Computed values

Au₄Ba₃Mg₄ in Immm, neutral Au vacancy defect (Vac_{Au}) (next to 3 Ba and 6 Mg), 33-atom supercell, elemental reference states
functional: HSE
remark: doubtful: it includes the strain energy of another functional's geometry
defect formation energy: 1.98 eV